Simulation summary

When glaserite-type K₃NaSe₂O₈ (+3% uniaxial strain along [1-100]) is calculated with MACE-MPA-0 (machine-learned potential), the energy difference ΔE with respect to the unstrained lattice is 1.846 meV/atom and the uniaxial normal stress (compression negative) is 1.131 GPa.
We ran DFT-PBE on Pb₂STe in R-3m and found that its calculated band gap is 0.72 eV.
We ran DFT (r2SCAN) on SnGe₂Si₅ in P3m1 (+1.6% biaxial strain in the (0001) plane, other dimensions held) and found that its average distance from each atom to its closest neighbor is 2.424 Å, its shortest Ge–neighbor distance in the first coordination shell is 2.448 Å and its maximum distance from Ge to its first-shell neighbors is 2.554 Å.
We ran AM05 on Sc₃Al₂N₅ in R-3m (-1.5% biaxial strain in the (0001) plane) and found that its V/N is 9.8 Å³/atom.
We ran DFT (LDA) on melilite-type Ba₂MgGe₂O₇ and found that its direction-averaged hole mass mh (harmonic mean) is 7.515 m₀.
Measurements on Ta (Im-3m) find a bulk modulus of 196.3 GPa. When Ta in Im-3m is calculated with DFT-PBEsol, the bulk elastic modulus is 209 GPa.
We ran MACE-MPA-0 (machine-learned potential) on LiAgGa₂ in P2/m and found that its GH is 17.09 GPa, its Young's modulus E in the Hill approximation is 45.96 GPa, its Poisson's ratio from the Hill-averaged bulk and shear moduli is 0.345, its isotropic aggregate VP is 3.356 km/s, its transverse sound velocity vt of the polycrystalline aggregate is 1.632 km/s and its Debye temperature from elastic constants is 214.6 K.
We ran DFT (r2SCAN) on zinc-blende AlP in F-43m (+2% biaxial strain in the (001) plane, other dimensions held) and found that its energy difference ΔE with respect to the unstrained lattice is 9.919 meV/atom and its mean in-plane stress (negative in compression) is 3.795 GPa.
We ran WC on Sr2ScNbO6 in I4/mmm (remark: doubtful: it includes the strain energy of another functional's geometry) and found that its formation energy per atom is -3.35 eV/atom.
We ran HSEsol on Al₄As₃Sb in R3m (+3.6% biaxial strain in the (10-10) plane) and found that its calculated direct band gap is 0.874 eV.
When W₅Mo₂N₇ in P-6m2 is calculated with PET-OMat-S (machine-learned potential), the formation energy per atom is -0.27 eV/atom.
When WTe2 (1T', 6-layer polytype) is measured, the band gap is 0.06 eV (quantum spin Hall monolayer on bilayer graphene/6H-SiC, ARPES). We ran GW (G0W0@PBE) on WTe₂ in R3m and found that its calculated band gap is 1.12 eV.
When a sheet of GeSe (+6% uniaxial strain along a shortest lattice vector) is calculated with DFT-PBEsol, the in-plane lateral strain is -3.461 %.
We ran PET-MAD-S 1.6+D3(BJ) (machine-learned potential) on BaSrHfTiO₆ in Pmmm (-0.5% biaxial strain in the (001) plane) and found that its energy difference ΔE with respect to the unstrained lattice is 0.730 meV/atom and its mean in-plane stress (negative in compression) is -1.799 GPa.
We ran rev-vdW-DF2 on GeGa₂Se₄ in R-3m and found that its formation energy per atom is -0.38 eV/atom.
When SnGe₃ in R3m (+2% biaxial strain in the (11-20) plane) is calculated with DFT-PBEsol, the V/N is 26.5 Å³/atom.
We ran PBE+U on Na2CoS2O6 in C2/m and found that its highest spin moment of any atom is 2.740 μ_B.
We ran DFT (r2SCAN) on CsKMgTe₂ in P-4m2 and found that its bulk elastic modulus is 21 GPa.
When WVS₃Te in P3m1 is calculated with PBE+D3(BJ), the near-Fermi-level density of states (DOS, window half-width ≈ 0.2 eV) is 0.416 states/eV per atom, the spin polarization near the Fermi level is -47.78 % and the highest spin moment of any atom is 0.617 μ_B.
We ran DFT-PBEsol on L12 Ni₃Fe in Pm-3m (+2.4% biaxial strain in the (110) plane, other dimensions held) (remark: doubtful) and found that its Fermi velocity averaged over the Fermi surface is 3.114 10⁵ m/s.
We ran DFT (LDA) on GeBiGa₃Te₇ in P3m1 and found that its near-Fermi-level density of states (DOS, window half-width ≈ 0.4 eV) is 0.413 states/eV per atom.
When Ti₃GeO₈ in Cmmm (-1.2% biaxial strain in the (010) plane) is calculated with DFT-PBE, the maximum distance from Ge to its first-shell neighbors is 1.927 Å and the lattice strain perpendicular to the (010) planes is 0.414 %.
When SnSi₃O₈ in Cmmm is calculated with GLLB-SC, the direction-averaged hole mass mh (harmonic mean) is 1.613 m₀.
When InAl4As4Sb in Imm2 (-1.2% uniaxial strain along [100]) is calculated with DFT (LDA), the calculated direct band gap is 0.882 eV.